indium zinc oxide (amorphous, 1 In per 1 Zn), O atom (bonded to 3 In; 3.16 Å from the defect) at an O vacancy with one H 3.4 Å away (charge -1; as H on metal; the missing O was bonded to 3 In and 1 Zn; the metals nearest to the vacant site are Zn at 1.6 Å, In at 1.9 Å, In at 1.9 Å, In at 2.8 Å and In at 3.4 Å) by LAK on r²SCAN geometries (remark: such values missed their lab check; a learned potential made the glass; it may ionize in a larger cell; metals trap two of the electrons, and in HSE06 such forms are almost never as stable as charge +1) → NQCC C_Q for ¹⁷O 4.89 MHz
indium zinc oxide (amorphous, 1 In per 2 Zn), O atom (bonded to 1 In and 3 Zn; 3.37 Å from the defect) at an O vacancy holding two H (charge 0; as two H on metals; the missing O was bonded to 2 In and 2 Zn; nearest metals In at 2.1 Å, Zn at 2.2 Å, Zn at 2.4 Å, In at 2.8 Å and Zn at 3.0 Å) by r2SCAN meta-GGA (remark: such values missed their lab check; a learned potential made the glass; includes a lasting rearrangement of the glass) → NQCC C_Q for ¹⁷O 3.39 MHz, quadrupolar asymmetry parameter ηQ 0.27
amorphous In-Ga oxide (In:Ga = 1:2), O atom (bonded to 3 In and 1 Ga at 1.86 to 2.39 Å), defect-free, quenched sample 4 by LAK on r²SCAN geometries (remark: such values missed their lab check; a learned potential made the glass) → NQCC C_Q for ¹⁷O 2.89 MHz
a-InGaZnO (In:Ga:Zn = 4:1:1), O atom (bonded to 4 In; 3.17 Å from the defect) at interstitial H (charge +1; as a hydroxyl; nearest metals Zn at 2.5 Å, In at 2.6 Å, In at 2.6 Å, In at 3.3 Å and Zn at 3.4 Å) by r2SCAN meta-GGA (remark: such values missed their lab check; a learned potential made the glass) → NQCC C_Q for ¹⁷O -1.55 MHz, quadrupolar asymmetry parameter ηQ 0.77
amorphous In-Ga-Zn oxide (In:Ga:Zn = 1:1:4), O atom (bonded to 1 In and 3 Zn; 3.83 Å from the defect) at interstitial H (charge +1; as a hydroxyl; nearest metals Zn at 2.3 Å, Ga at 2.6 Å, Ga at 2.7 Å, In at 2.9 Å and Zn at 2.9 Å) by r2SCAN meta-GGA (remark: such values missed their lab check; a learned potential made the glass; the sign means little, as η is near 1) → NQCC C_Q for ¹⁷O -1.37 MHz, quadrupolar asymmetry parameter ηQ 0.97
gallium zinc oxide (amorphous, 1 Ga per 1 Zn), O atom (bonded to 2 Ga and 1 Zn; 2.93 Å from the defect) at an O vacancy holding two H (charge +2; as one H on metal and a hydroxyl; the missing O was bonded to 2 Ga and 1 Zn; nearest metals Ga at 1.9 Å, Ga at 1.9 Å, Ga at 3.5 Å, Zn at 3.8 Å and Ga at 3.8 Å) by r2SCAN meta-GGA (remark: such values missed their lab check; a learned potential made the glass; includes a lasting rearrangement of the glass) → NQCC C_Q for ¹⁷O 5.64 MHz, quadrupolar asymmetry parameter ηQ 0.74
a-InGaZnO (In:Ga:Zn = 2:1:3), O atom (bonded to 2 In and 2 Zn at 2.03 to 2.32 Å), melt-quench model no. 6, without defects by r²SCAN with semicore states (remark: such values missed their lab check; a learned potential made the glass) → NQCC C_Q for ¹⁷O -2.55 MHz
amorphous InGaZnO4 generated with a cooling rate of 3 K/ps, O atom (bonded to 1 In and 2 Ga; 3.44 Å from the defect) at interstitial H (charge -1; as a hydroxyl; nearest metals Ga at 2.4 Å, Zn at 2.4 Å, In at 2.5 Å, In at 2.8 Å and Ga at 3.3 Å) by LAK on r²SCAN geometries (remark: such values missed their lab check; a learned potential made the glass; it may ionize in a larger cell; metals trap two of the electrons, and in HSE06 such forms are almost never as stable as charge +1; includes a lasting rearrangement of the glass) → NQCC C_Q for ¹⁷O 4.24 MHz
a-InGaZnO (In:Ga:Zn = 2:1:2), O atom (bonded to 1 In and 2 Zn; to 1 In, 1 Ga and 2 Zn without the defect; 3.25 Å from the defect) at an O vacancy (charge 0; the missing O was bonded to 1 Ga and 3 Zn; nearest metals Zn at 1.2 Å, Ga at 1.9 Å, Zn at 2.3 Å, Zn at 2.6 Å and Zn at 3.6 Å) by HSE06 on r²SCAN geometries (remark: such values missed their lab check; a learned potential made the glass) → NQCC C_Q for ¹⁷O -2.75 MHz
a-InGaZnO (In:Ga:Zn = 1:4:1), O atom (bonded to 1 In, 1 Ga and 1 Zn; 3.44 Å from the defect) at an O vacancy with one H 2.0 Å away (charge -1; as H on metal; the missing O was bonded to 1 In and 2 Ga; the metals nearest to the vacant site are Ga at 1.5 Å, In at 1.6 Å, Ga at 2.3 Å, Ga at 3.3 Å and Zn at 3.6 Å) by LAK on r²SCAN geometries (remark: such values missed their lab check; a learned potential made the glass; metals trap two of the electrons, and in HSE06 such forms are almost never as stable as charge +1) → NQCC C_Q for ¹⁷O 3.78 MHz
indium gallium oxide (amorphous, 3 In per 1 Ga), O atom (bonded to 3 In and 1 Ga; 3.14 Å from the defect) at an O vacancy (charge +2; the missing O was bonded to 2 In and 2 Ga; nearest metals Ga at 2.0 Å, Ga at 2.1 Å, In at 2.6 Å, In at 2.7 Å and In at 3.6 Å) by HSE06 on r²SCAN geometries (remark: such values missed their lab check; a learned potential made the glass; the sign means little, as η is near 1) → NQCC C_Q for ¹⁷O -1.61 MHz
indium zinc oxide (amorphous, 5 In per 1 Zn), O atom (bonded to 4 In; to 3 In without the defect; 3.33 Å from the defect) at an O vacancy (charge 0; the missing O was bonded to 2 In and 1 Zn; nearest metals Zn at 1.7 Å, In at 2.1 Å, In at 2.5 Å, Zn at 2.7 Å and In at 3.0 Å) by HSE06 on r²SCAN geometries (remark: such values missed their lab check; a learned potential made the glass; it may ionize in a larger cell) → NQCC C_Q for ¹⁷O -2.93 MHz